Calculated properties

The (011) surface of Sc4AgAl3 (space group Pmmm) (ending in ScAg over ScAl) was studied in r²SCAN, where its vacuum work function equals 3.63 eV.
Within r²SCAN, the (100) Cu3Au-type Ni$_{3}$Pt surface (terminated by NiPt over 2 Ni) is found to have a vacuum work function of 5.26 eV.
Within r2SCAN+rVV10, the (010) surface of Sr3Au4Sb2 (space group C2/m) (ending in Sr3Au4Sb2 over Sr3Au4Sb2) is found to have a vacuum work function of 3.63 eV.
Within r²SCAN, the (010) orthorhombic ORuZr$_{3}$ surface (space group Cmcm, no. 63) (terminated by Zr over 2 Zr) is found to have a vacuum work function of 3.84 eV.
Within r²SCAN, the (001) surface of Li4Ce3Ge4 (space group Immm) (ending in half a plane of Ce over CeGe2) is found to have a vacuum work function of 2.27 eV.
the (0001) rhombohedral Mg$_{2}$PtZn$_{3}$ surface (space group R$\bar{3}$m, no. 166) (terminated by Mg over Pt) was studied in r²SCAN, where its vacuum work function equals 4.26 eV.
the (001) tetragonal BaGe$_{2}$Ru$_{2}$Sr surface (space group P4mm, no. 99) (terminated by Ba over Ge) was studied in r²SCAN, where its vacuum work function equals 2.08 eV.
Within r²SCAN, the (100) tetragonal GaMoTaTi surface (space group P4mm, no. 99) (terminated by TiTa over MoGa) is found to have a vacuum work function of 4.16 eV.